First-principles data

- TaTiIr10 (Pmmm), 1 + 1 superlattice: r2SCAN meta-GGA crystallographic density D$_x$ 20.46 g/cc, average nearest-neighbor distance 2.710 Å, unit-cell parameter a 3.869 Å, unit-cell edge length b 3.876 Å, unit cell dimension c 11.64 Å, mean bond length at the Ti site for 12-fold coordination 2.728 Å
- RhPtAg (P2/m), 1 + 1 superlattice: r2SCAN meta-GGA electronic density of states near the Fermi level (within about 0.4 eV) 1.177 states/eV per atom, G$_{Hill}$ 70.58 GPa, Hill-averaged Young's modulus 189.3 GPa, polycrystalline Poisson's ratio ν (Hill average) 0.341, polycrystalline longitudinal sound velocity 4.465 km s⁻¹, isotropic aggregate V$_S$ 2.192 km s⁻¹